First-principles data

Si(100)-(2×1), with one H on each dimer atom, reaction Si-H* + SiH3(NSi2H6) → Si-NSi2H6* + SiH4 (ligand's swap with surface hydrogen), 1.18 nm² cell | r²SCAN+rVV10 (remark: the saddle covers only part of the step) | zero-point correction to the activation barrier (from the adsorbed state) 0.01 eV | zero-point correction to the transition-state energy (relative to the separated reactants) 0.04 eV
hydroxylated (101) surface of α-cristobalite SiO₂ with 4.9 single silanol groups nm⁻², etch step (*O)2Si(OH)2 + H3PO4(g) → (*O)Si(OH)2(OPO(OH)2) + *OH (H3PO4 breaking the Si-O back bond; once the site has reacted with 1 H2O), periodic surface cell, 1.63 nm² in area | r²SCAN+rVV10 (remark: the saddle may be that of another motion) | zero-point correction to the activation barrier (from the adsorbed state) 0.00 eV | zero-point correction to the transition-state energy (relative to the separated reactants) 0.07 eV
clean silicon (001) 2×1 surface under an equibiaxial in-plane strain of +3.0%, reaction Ge (second layer) + Si (top layer) → Ge (top layer) + Si (second layer) (direct exchange between the top two layers; the two bonded atoms swap places directly, with no adatom or vacancy to help), slab model with a 2.51 nm² lateral cell | r²SCAN+rVV10 (remark: a bare dimer is flat rather than buckled in some state; a structure isn't fully relaxed; on this stretched face a flat dimer may be lower; other bonds change too) | zero-point correction to the activation barrier -0.04 eV